First-principles data

When WMo2C3 in P-6m2 (-2% uniaxial strain along [1-100]) is calculated with optB88-vdW, the electronic DOS in a window of about ±0.2 eV centered on the Fermi energy is 0.196 states/eV per atom.
When SiGa in No. 221 is calculated with r2SCAN (remark: doubtful: it includes the strain energy of another functional's geometry), the enthalpy of formation is 0.55 eV per atom.
When Ge5Si7 in Pmm2 is calculated with PET-OMAD-S (machine-learned potential) (remark: without LO-TO splitting), the highest optical phonon frequency at Γ is 476 1/cm.
We ran r2SCAN on NbTiN₂ in No. 123 (remark: doubtful) and found that its ⟨v_F⟩ is 7.667 10⁵ m/s.
When Ga₂In₆Te₇S in No. 38 (at 1 GPa) is calculated with r2SCAN, the longest In bond length in the first coordination shell is 3.618 angstrom and the volumetric change is -3.789 %.
When MnNi₂Ge in No. 225 (in the unit cell of Ni₂MnSn) is calculated with PBEsol, the electronic DOS in a window of about ±0.2 eV centered on the Fermi energy is 0.711 states/eV per atom, the ⟨v_F⟩ is 4.025 10⁵ m/s, the spin polarisation near the Fermi level is -20.00 % and the largest local magnetic moment (spin contribution) is 3.639 μB.
When cubic ZrO2 in Fm-3m is calculated with PBEsol, the calculated energy band gap is 3.33 eV. As measured, ZrO2 (Fm-3m) has a band gap of 5.8 eV (cubic fluorite, indirect).
We ran r2SCAN on Ru₂TaTi in No. 123 and found that its electronic DOS in a window of about ±0.2 eV centered on the Fermi energy is 0.746 states/eV per atom and its ⟨v_F⟩ is 3.261 10⁵ m/s.